## CH2CHO adsorbed on the Ir(111) surface
optB88-vdW//rev-vdW-DF2 results
remark: the same calculation in rev-vdW-DF2 missed its lab check
formation energy relative to CH4(g), H2O(g) and H2(g): 1.89 eV

## F_i in amorphous InGaZnO4, fluoride site in the -1 state, cation–F distances 1.95 Å (Zn), 2.06 Å (Ga), 2.43 Å (Zn), E_F at the CB edge, vs. ½F2
HSE06 (relaxed in HSE06) results
remark: a learned potential made the glass; not checked against measurements; one site in one model; includes a lasting rearrangement of the glass
formation energy in charge state -1: -3.11 eV

## adsorbed SiH2N(C(CH3)(NCH3))(CH3) on the (10-11) surface of ruthenium
r²SCAN+rVV10//rev-vdW-DF2 results
remark: the same calculation in rev-vdW-DF2 missed its lab check; some starts fell apart, so it may be short-lived
formation energy ΔE_f with respect to gaseous CH4, NH3, SiH4 and H2: 0.53 eV

## N adatom on Mo(110) precovered with 7.1 NH per nm², slab area 1.12 × 10⁻¹⁴ cm² per cell
optB88-vdW//rev-vdW-DF2 results
remark: the same calculation in rev-vdW-DF2 missed its lab check on clean surfaces; the layer has a lower arrangement that the search missed; the search may have missed a lower arrangement of the layer
energy of formation from NH3(g) and H2(g): -0.79 eV
adsorption energy difference from the bare surface (positive if weaker): 0.22 eV

## ZnF adsorbed on the Rh(111) surface
rev-vdW-DF2 results
remark: this method missed its lab check
energy of formation from Zn(s), HF(g) and H2(g): -1.05 eV